{"formula": "AuCu7Sn8", "sg": "P2/m", "case": "neutral Cu vacancy (site 4 of 5), 32-atom cell, from the pure elements", "xc": "AM05", "remark": "doubtful: it includes the strain energy of another functional's geometry", "formation energy E_f [eV]": 0.6}
{"formula": "Ta1 W6", "sg": "I4/mmm", "case": "(100) slab, thickness t = 7.9 Å", "xc": "DFT-PBEsol", "γ_surf [J m⁻²]": 4.3}
{"formula": "Hf1 In2 O7 Si1", "sg": "Cm", "case": "(010) slab, thickness t = 4.4 Å", "xc": "DFT-PBEsol", "valence band maximum below the vacuum level [eV]": 6.3}
{"formula": "ordered YTe₀.₅Se₀.₅", "sg": "P6₃/mmc", "case": "(11-20) slab, thickness t = 10.2 Å", "xc": "DFT-r2SCAN", "remark": "doubtful: it includes the strain energy of another functional's geometry", "γ_surf [J m⁻²]": 0.9}